Q: What does r2SCAN give for Bi8SiF6 [I4mm, No. 107]?
A: The density is 7.83 g/cm³, the energy relative to competing phases is 136 meV/atom and the E_coh is 3.34 eV atom⁻¹.

Task: estimate the r2SCAN+rVV10 result for the ordered NaIn0.5Al0.5Sn2 (10-1) surface [Cc, No. 9] (remark: perhaps lowered by a distortion).
Answer: surface energy per unit area 0.7 J/m2

Q: What does r2SCAN give for lutetium oxyfluoride [F-43m, No. 216]?
A: The ΔE_f is -4.1 eV atom⁻¹.

Task: estimate the HSE06 result for DyAgSe2 [I41md, No. 109] (remark: without spin-orbit coupling).
Answer: electron complexity factor (HSE06) 1, HSE06 conduction-band effective mass in the light-mass direction 0.15 m0, largest principal electron effective mass (HSE06) 0.28 m0, minimum vertical separation between the two lowest conduction bands near the CBM (HSE06) 0.11 eV, assured electron Fermi-surface complexity factor N_v*K* at the HSE06 level 1 and assured electron DOS mass m_de calculated with the HSE06 hybrid functional 0.22 m0

Q: What does r2SCAN give for Ca2Th4P5 [I4/mmm]?
A: The volume per atom is 25 A^3/atom.

Q: What does r2SCAN give for Ni13O14 [R-3, No. 148]?
A: The volume per atom is 9 A^3/atom.

Q: What does r2SCAN+rVV10 give for ordered MgCuSn0.5Ge0.5 [P-4m2, No. 115]?
A: The polarised reflectance contrast ΔR at 633 nm is 2 points and the redness minus yellowness (a* − b*) is 71.

Task: estimate the HSE06 result for ThSn2O6 [C2/m, No. 12].
Answer: net magnetic moment μ 0.0 μ_B/atom